Calculated properties

According to r2SCAN, aluminum-site chromium in InAl3P4 [P-43m] (ordered phase of the alloy) has a local moment on the Cr atom (charge -1, in its PAW sphere) of 3.20 μB and a local moment on the Cr atom (charge -2, in its PAW sphere) of 3.49 μB.